Computed values

Formula, Symmetry, Method, net spin magnetisation including spin-orbit coupling [μB per formula unit]
Zr3Au2, No. 123, DFT-r2SCAN, 0.34
In10IrS10, No. 55, r2SCAN+rVV10, 0.95
MgTaNi14, No. 123, DFT-r2SCAN, 7.03
V3RuIr6, P21/m, DFT-r2SCAN, 1.30
Y6Au2S, P21/c, DFT-r2SCAN, 1.40
Ti4SnC2, R-3m, DFT-r2SCAN, 0.21
La5SnSi2, No. 140, DFT-r2SCAN, 1.13
Mn6GaSnC2, P4/mmm, DFT-r2SCAN, 0.08
Sr14Al8Bi3, No. 148, DFT-r2SCAN, 0.51
Sc8Te3, No. 12, DFT-r2SCAN, 0.16
RaFe2F7, No. 2, r2SCAN+U, 1.00
CsPb2HgBr8, No. 2, r2SCAN+rVV10, 0.20
Nb2Te3S, No. 156, r2SCAN+rVV10, 1.60
KLi2Np3S8, No. 160, r2SCAN+rVV10, 7.62
La3Rh4Sn4, No. 217, DFT-r2SCAN, 1.11
BaCdIO6, P312, DFT-r2SCAN, 1.00